[r2SCAN+U+rVV10] Fe(OH)3·H2O in R3: crystal density = 2.63 g cm⁻³
[r2SCAN+U+rVV10] FeScSb2O6 in P21/c: atomic volume = 14.0 A^3/atom
[r2SCAN] ScGaN2 in Pmn21: atomic volume = 11.6 A^3/atom
[r2SCAN+rVV10] Cr6Se2S7 in Cc: crystal density = 4.37 g cm⁻³, energy relative to competing phases = 58 meV atom⁻¹, cohesion energy = 4.25 eV atom⁻¹, Fermi-level density of states = 0.29 per eV per atom
[PBEsol+DMFT at 600 K with a fixed double counting] FePt2 in I4/mmm: smaller of the magnetic-ion shares of the valence and conduction band edge states in DMFT, taken as 0 when no gap exists or a wide band sets it = 0.00 %, DMFT lasting moment m averaged over the Fe sites = 2.67 μ_B
[r2SCAN] ScAuGe in F-43m, (311) surface plane (remark: may be polar): γ_surf = 1.53 J/m²
[OFR2] VWFe6 in Amm2: maximum local moment m_max = 1.40 μ_B, Js = 0.44 T, magnitude of the spin polarization at the Fermi level = 39 %
[r2SCAN] YZrO2N in P63cm: shear modulus = 79 GPa, Young's modulus (Y) = 207 GPa
[r2SCAN] MgV2S3 in R-3c: atomic volume = 16.4 A^3/atom
[r2SCAN+rVV10] Sc2SnSiSe6 in P-1: atomic volume = 27.0 A^3/atom
[r2SCAN] YMn3AlGe in P-6m2: bulk elastic modulus = 77 GPa
[r2SCAN+U] CuMgV2O6 in P2/c: atomic volume = 10.9 A^3/atom
[r2SCAN+rVV10] ScCr2As2 in I4/mmm: ΔEf = -0.50 eV atom⁻¹
[r2SCAN+rVV10] LaAl3Te6 in P2/c: crystal density = 4.96 g cm⁻³, energy relative to competing phases = 6 meV atom⁻¹, cohesion energy = 3.91 eV atom⁻¹
[r2SCAN] LaCo9Si4 in I4/mcm: maximum local moment m_max = 1.66 μ_B, Js = 0.68 T, magnitude of the spin polarization at the Fermi level = 45 %, energy change from FM to the most stable non-FM ordering = 21 meV per magnetic atom
[r2SCAN] CuFe5N4 in Pmm2: net magnetic moment μ = 0.28 μB/atom